Simulation summary

According to HSE06+D3, monoclinic BaNd₂Ti₃O₁₀ in P2₁/m, No. 11 (remark: it relaxed far from the starting structure; of the electrons alone, at long wavelengths) has a refractive index of 2.13 and a birefringence of 0.0510.